Crystal & Space group & Case & Theory & Remark & Result & measured \\
\hline
ordered Zr$_{0.25}$Ti$_{0.75}$ & P6$_{3}$/mmc, hexagonal & (0001) surface, 9.4 Å slab & r²SCAN & - & E$_{vac}$ − E$_{F}$ 4.44 eV & - \\
Bi4Sb2S9 & - & sheet & HSE06@PBE & - & conduction band minimum below the vacuum level 5.00 eV & - \\
Sb$_{2}$Se$_{2}$Te & R3m, rhombohedral & atomically thin sheet, 3-layer-thick film & PET-OMAD-S+D3(BJ) (machine-learned potential) & - & cleavage energy E$_{cl}$ 0.74 J/m^2 & - \\
cubic AlN & F$\bar{4}$3m, cubic & (110) surface, 6.2 Å slab & HSE & - & calculated bandgap energy 3.67 eV & bulk AlN (zincblende, F-43m): band gap 5.34 eV \\
SnTi$_{3}$S$_{8}$ & - & atomically thin sheet & r²SCAN & - & lattice parameter a 7.012 Å; thickness excluding van der Waals radii 2.848 Å & - \\
GaN & - & (10$\bar{1}$0) surface, 5.6 Å slab & PET-OMat-S (machine-learned potential) & - & surface energy 1.43 J/m^2 & - \\
AlLaO$_{3}$ & Imma, orthorhombic & substitutional Ca impurity at the La site (CaLa), 25% Ca doping & r²SCAN & doubtful & total spin magnetic moment of the cell 0.074 Bohr magnetons; maximum local spin moment 0.008 Bohr magnetons & - \\
monoclinic NbSeSBr₂ & No. 12 & P dopant on a S site (PS), 1 in 6 & HSE06@PBE & - & calculated gap between the highest occupied and lowest unoccupied levels 0.983 eV; total spin magnetic moment of the cell 1 Bohr magnetons; maximum local spin moment 0.302 Bohr magnetons & - \\
Al$_{2}$GaInP$_{4}$ & R3m, rhombohedral & - & PET-OMAD-S (machine-learned potential) & - & V/N 21.5 Å^3/atom & - \\
GaTiCl$_{6}$ & R3, rhombohedral & - & rVV10 & - & formation energy from the elements -1.53 eV per atom & - \\
Mo$_{2}$ZrO$_{8}$ & - & substitutional Nb impurity at the Mo site (NbMo) in a sheet, 25% Nb doping & HSE06@PBE & doubtful & ionisation energy 9.65 eV & - \\
trigonal Te & - & (0001) surface, 9.9 Å slab & GGA-PBEsol & - & E$_{vac}$ − E$_{F}$ 4.51 eV & Te (P3121): work function 4.7 eV (contact potential) \\